Computed values

1. CaNiSn3 (space group I4mm): r2SCAN (remark: metallic, and in good metals electrons carry most of the heat) electronic thermal conductivity κe at 300 K estimated using the Wiedemann-Franz law 30 W/(m·K), bulk-to-shear modulus ratio 3.43, longitudinal wave velocity 3.82 km/s, transverse sound velocity 1.75 km/s, vm 1.97 km/s, T_Debye 204 K, minimum lattice thermal conductivity κ_min 0.49 W/(m·K)
2. Ti4AgAl5 (space group P4/mmm, tetragonal): r2SCAN (remark: metallic, and in good metals electrons carry most of the heat) electronic thermal conductivity κe at 300 K estimated using the Wiedemann-Franz law 32 W/(m·K), bulk-to-shear modulus ratio 1.78, longitudinal wave velocity 6.83 km/s, transverse sound velocity 3.87 km/s, vm 4.30 km/s, T_Debye 507 K, minimum lattice thermal conductivity κ_min 1.3 W/(m·K)
3. orthorhombic Pt3Si: r2SCAN (remark: metallic, and in good metals electrons carry most of the heat) electronic thermal conductivity κe at 300 K estimated using the Wiedemann-Franz law 20 W/(m·K), bulk-to-shear modulus ratio 4.54, longitudinal wave velocity 4.08 km/s, transverse sound velocity 1.68 km/s, vm 1.90 km/s, T_Debye 231 K, minimum lattice thermal conductivity κ_min 0.69 W/(m·K)
4. Zr8C5N3 (space group R-3m, rhombohedral): r2SCAN (remark: metallic, and in good metals electrons carry most of the heat) electronic thermal conductivity κe at 300 K estimated using the Wiedemann-Franz law 52 W/(m·K), bulk-to-shear modulus ratio 1.34, longitudinal wave velocity 8.45 km/s, transverse sound velocity 5.17 km/s, vm 5.71 km/s, T_Debye 728 K, minimum lattice thermal conductivity κ_min 1.9 W/(m·K)
5. BaCoRhGe2 (space group I-4m2, tetragonal): r2SCAN (remark: metallic, and in good metals electrons carry most of the heat) electronic thermal conductivity κe at 300 K estimated using the Wiedemann-Franz law 35 W/(m·K), bulk-to-shear modulus ratio 1.59, longitudinal wave velocity 4.10 km/s, transverse sound velocity 2.39 km/s, vm 2.66 km/s, T_Debye 288 K, minimum lattice thermal conductivity κ_min 0.66 W/(m·K)
6. Sr2PtAuN (space group P4/mmm, tetragonal): r2SCAN (remark: metallic, and in good metals electrons carry most of the heat) electronic thermal conductivity κe at 300 K estimated using the Wiedemann-Franz law 60 W/(m·K), bulk-to-shear modulus ratio 2.08, longitudinal wave velocity 3.75 km/s, transverse sound velocity 2.03 km/s, vm 2.27 km/s, T_Debye 240 K, minimum lattice thermal conductivity κ_min 0.55 W/(m·K)
7. Ba2MgPd (space group R3m): r2SCAN+rVV10 (remark: metallic, and in good metals electrons carry most of the heat) charge-carrier thermal conductivity LσT at 300 K calculated with r²SCAN 14 W/(m·K), bulk-to-shear modulus ratio 3.65, longitudinal wave velocity 2.32 km/s, transverse sound velocity 1.04 km/s, vm 1.17 km/s, T_Debye 102 K, minimum lattice thermal conductivity κ_min 0.21 W/(m·K)
8. MnCo4Ga3 (space group Pmmm, orthorhombic): r2SCAN (remark: metallic, and in good metals electrons carry most of the heat) electronic thermal conductivity at 300 K from the Wiedemann–Franz law (PBEsol) 39 W/(m·K), bulk-to-shear modulus ratio 1.80, longitudinal wave velocity 5.78 km/s, transverse sound velocity 3.27 km/s, vm 3.63 km/s, T_Debye 476 K, minimum lattice thermal conductivity κ_min 1.3 W/(m·K)
9. WAl2 (space group Cmcm, orthorhombic): r2SCAN (remark: metallic, and in good metals electrons carry most of the heat) electronic thermal conductivity κe at 300 K estimated using the Wiedemann-Franz law 23 W/(m·K), bulk-to-shear modulus ratio 1.51, longitudinal wave velocity 6.05 km/s, transverse sound velocity 3.59 km/s, vm 3.97 km/s, T_Debye 480 K, minimum lattice thermal conductivity κ_min 1.2 W/(m·K)
10. MgZr3Ti2 (space group P4/mmm, tetragonal): r2SCAN (remark: metallic, and in good metals electrons carry most of the heat) electronic thermal conductivity κe at 300 K estimated using the Wiedemann-Franz law 10 W/(m·K), bulk-to-shear modulus ratio 1.91, longitudinal wave velocity 5.21 km/s, transverse sound velocity 2.89 km/s, vm 3.22 km/s, T_Debye 346 K, minimum lattice thermal conductivity κ_min 0.80 W/(m·K)
11. Nb2AuSn (space group I4/mmm, tetragonal): r2SCAN (remark: metallic, and in good metals electrons carry most of the heat) electronic thermal conductivity κe at 300 K estimated using the Wiedemann-Franz law 58 W/(m·K), bulk-to-shear modulus ratio 2.89, longitudinal wave velocity 4.69 km/s, transverse sound velocity 2.28 km/s, vm 2.57 km/s, T_Debye 290 K, minimum lattice thermal conductivity κ_min 0.74 W/(m·K)
12. Ti2GeN (space group P63/mmc, hexagonal): r2SCAN (remark: metallic, and in good metals electrons carry most of the heat) electronic thermal conductivity κe at 300 K estimated using the Wiedemann-Franz law 38 W/(m·K), bulk-to-shear modulus ratio 1.92, longitudinal wave velocity 7.15 km/s, transverse sound velocity 3.96 km/s, vm 4.41 km/s, T_Debye 563 K, minimum lattice thermal conductivity κ_min 1.5 W/(m·K)
13. AuCu3-type PrSn3: r2SCAN (remark: metallic, and in good metals electrons carry most of the heat) electronic thermal conductivity κe at 300 K estimated using the Wiedemann-Franz law 24 W/(m·K), bulk-to-shear modulus ratio 2.93, longitudinal wave velocity 3.41 km/s, transverse sound velocity 1.65 km/s, vm 1.86 km/s, T_Debye 184 K, minimum lattice thermal conductivity κ_min 0.41 W/(m·K)
14. TiAuZnGa (space group Pmmm, orthorhombic): r2SCAN (remark: metallic, and in good metals electrons carry most of the heat) electronic thermal conductivity κe at 300 K estimated using the Wiedemann-Franz law 45 W/(m·K), bulk-to-shear modulus ratio 2.22, longitudinal wave velocity 4.58 km/s, transverse sound velocity 2.43 km/s, vm 2.72 km/s, T_Debye 324 K, minimum lattice thermal conductivity κ_min 0.84 W/(m·K)
15. CaLaPdCu (space group Amm2, orthorhombic): r2SCAN (remark: metallic, and in good metals electrons carry most of the heat) electronic thermal conductivity κe at 300 K estimated using the Wiedemann-Franz law 21 W/(m·K), bulk-to-shear modulus ratio 2.74, longitudinal wave velocity 3.65 km/s, transverse sound velocity 1.81 km/s, vm 2.03 km/s, T_Debye 208 K, minimum lattice thermal conductivity κ_min 0.48 W/(m·K)
16. ScPd5As (space group P4/mmm, tetragonal): r2SCAN (remark: metallic, and in good metals electrons carry most of the heat) electronic thermal conductivity κe at 300 K estimated using the Wiedemann-Franz law 43 W/(m·K), bulk-to-shear modulus ratio 2.61, longitudinal wave velocity 5.00 km/s, transverse sound velocity 2.52 km/s, vm 2.82 km/s, T_Debye 333 K, minimum lattice thermal conductivity κ_min 0.88 W/(m·K)
17. MnSn (space group P6/mmm, hexagonal): r2SCAN (remark: metallic, and in good metals electrons carry most of the heat) electronic thermal conductivity at 300 K from the Wiedemann–Franz law (PBEsol) 9.5 W/(m·K), bulk-to-shear modulus ratio 1.31, longitudinal wave velocity 4.21 km/s, transverse sound velocity 2.59 km/s, vm 2.86 km/s, T_Debye 313 K, minimum lattice thermal conductivity κ_min 0.71 W/(m·K)
18. YPdAuSi2 (space group I-4m2, tetragonal): r2SCAN (remark: metallic, and in good metals electrons carry most of the heat) electronic thermal conductivity κe at 300 K estimated using the Wiedemann-Franz law 57 W/(m·K), bulk-to-shear modulus ratio 2.37, longitudinal wave velocity 5.03 km/s, transverse sound velocity 2.61 km/s, vm 2.92 km/s, T_Debye 335 K, minimum lattice thermal conductivity κ_min 0.84 W/(m·K)
19. Mg2TiRh4In (space group P4/mmm, tetragonal): r2SCAN (remark: metallic, and in good metals electrons carry most of the heat) electronic thermal conductivity κe at 300 K estimated using the Wiedemann-Franz law 110 W/(m·K), bulk-to-shear modulus ratio 1.99, longitudinal wave velocity 5.66 km/s, transverse sound velocity 3.11 km/s, vm 3.46 km/s, T_Debye 418 K, minimum lattice thermal conductivity κ_min 1.1 W/(m·K)
20. MnPt3 (space group I4/mmm, tetragonal): r2SCAN (remark: metallic, and in good metals electrons carry most of the heat) electronic thermal conductivity at 300 K from the Wiedemann–Franz law (PBEsol) 32 W/(m·K), bulk-to-shear modulus ratio 2.52, longitudinal wave velocity 4.39 km/s, transverse sound velocity 2.23 km/s, vm 2.50 km/s, T_Debye 302 K, minimum lattice thermal conductivity κ_min 0.81 W/(m·K)
21. Zr2AuAl2 (space group P4/mbm, tetragonal): r2SCAN (remark: metallic, and in good metals electrons carry most of the heat) electronic thermal conductivity κe at 300 K estimated using the Wiedemann-Franz law 13 W/(m·K), bulk-to-shear modulus ratio 1.49, longitudinal wave velocity 5.60 km/s, transverse sound velocity 3.34 km/s, vm 3.70 km/s, T_Debye 414 K, minimum lattice thermal conductivity κ_min 0.97 W/(m·K)
22. Ag3In (space group I4/mmm, tetragonal): r2SCAN (remark: metallic, and in good metals electrons carry most of the heat) electronic thermal conductivity κe at 300 K estimated using the Wiedemann-Franz law 140 W/(m·K), bulk-to-shear modulus ratio 4.59, longitudinal wave velocity 3.46 km/s, transverse sound velocity 1.42 km/s, vm 1.61 km/s, T_Debye 182 K, minimum lattice thermal conductivity κ_min 0.50 W/(m·K)
23. Fe2NiPt3 (space group Cmmm, orthorhombic): r2SCAN (remark: metallic, and in good metals electrons carry most of the heat) electronic thermal conductivity at 300 K from the Wiedemann–Franz law (PBEsol) 150 W/(m·K), bulk-to-shear modulus ratio 2.61, longitudinal wave velocity 4.69 km/s, transverse sound velocity 2.36 km/s, vm 2.65 km/s, T_Debye 330 K, minimum lattice thermal conductivity κ_min 0.92 W/(m·K)
24. DyNi4As2 (space group P42/mnm): r2SCAN (remark: metallic, and in good metals electrons carry most of the heat) electronic thermal conductivity κe at 300 K estimated using the Wiedemann-Franz law 18 W/(m·K), bulk-to-shear modulus ratio 2.32, longitudinal wave velocity 5.22 km/s, transverse sound velocity 2.73 km/s, vm 3.05 km/s, T_Debye 379 K, minimum lattice thermal conductivity κ_min 1.0 W/(m·K)
25. Zr3TiN4 (space group R-3m, rhombohedral): r2SCAN (remark: metallic, and in good metals electrons carry most of the heat) electronic thermal conductivity κe at 300 K estimated using the Wiedemann-Franz law 34 W/(m·K), bulk-to-shear modulus ratio 1.62, longitudinal wave velocity 8.41 km/s, transverse sound velocity 4.89 km/s, vm 5.43 km/s, T_Debye 717 K, minimum lattice thermal conductivity κ_min 2.0 W/(m·K)
26. Ti2Al (space group P63/mmc, hexagonal): r2SCAN (remark: metallic, and in good metals electrons carry most of the heat) electronic thermal conductivity κe at 300 K estimated using the Wiedemann-Franz law 13 W/(m·K), bulk-to-shear modulus ratio 1.62, longitudinal wave velocity 7.35 km/s, transverse sound velocity 4.28 km/s, vm 4.75 km/s, T_Debye 556 K, minimum lattice thermal conductivity κ_min 1.4 W/(m·K)
27. W3Mo5 (space group Cmmm): r2SCAN (remark: metallic, and in good metals electrons carry most of the heat) electronic thermal conductivity κe at 300 K estimated using the Wiedemann-Franz law 120 W/(m·K), bulk-to-shear modulus ratio 2.07, longitudinal wave velocity 5.93 km/s, transverse sound velocity 3.22 km/s, vm 3.59 km/s, T_Debye 426 K, minimum lattice thermal conductivity κ_min 1.1 W/(m·K)
28. Co2Al3 (space group I4/mmm): r2SCAN (remark: metallic, and in good metals electrons carry most of the heat) electronic thermal conductivity at 300 K from the Wiedemann–Franz law (PBEsol) 33 W/(m·K), bulk-to-shear modulus ratio 1.60, longitudinal wave velocity 7.39 km/s, transverse sound velocity 4.31 km/s, vm 4.79 km/s, T_Debye 619 K, minimum lattice thermal conductivity κ_min 1.7 W/(m·K)
29. TaNb (space group P21/m, monoclinic): r2SCAN (remark: metallic, and in good metals electrons carry most of the heat) electronic thermal conductivity κe at 300 K estimated using the Wiedemann-Franz law 32 W/(m·K), bulk-to-shear modulus ratio 3.91, longitudinal wave velocity 4.48 km/s, transverse sound velocity 1.96 km/s, vm 2.21 km/s, T_Debye 251 K, minimum lattice thermal conductivity κ_min 0.68 W/(m·K); vs lab value: Nb0.5Ta0.5 (alloy, Im-3m): Debye temperature = 261 K
30. TiRh2Al3 (space group P4/mmm, tetragonal): r2SCAN (remark: metallic, and in good metals electrons carry most of the heat) electronic thermal conductivity κe at 300 K estimated using the Wiedemann-Franz law 40 W/(m·K), bulk-to-shear modulus ratio 1.71, longitudinal wave velocity 6.67 km/s, transverse sound velocity 3.83 km/s, vm 4.25 km/s, T_Debye 522 K, minimum lattice thermal conductivity κ_min 1.4 W/(m·K)
31. Nb4Co4Si7 (space group I4/mmm, tetragonal): r2SCAN (remark: metallic, and in good metals electrons carry most of the heat) electronic thermal conductivity κe at 300 K estimated using the Wiedemann-Franz law 11 W/(m·K), bulk-to-shear modulus ratio 1.63, longitudinal wave velocity 7.73 km/s, transverse sound velocity 4.49 km/s, vm 4.98 km/s, T_Debye 633 K, minimum lattice thermal conductivity κ_min 1.7 W/(m·K)
32. LaAgIn3 (space group I4mm, tetragonal): r2SCAN (remark: metallic, and in good metals electrons carry most of the heat) electronic thermal conductivity κe at 300 K estimated using the Wiedemann-Franz law 28 W/(m·K), bulk-to-shear modulus ratio 2.24, longitudinal wave velocity 3.69 km/s, transverse sound velocity 1.96 km/s, vm 2.19 km/s, T_Debye 221 K, minimum lattice thermal conductivity κ_min 0.49 W/(m·K)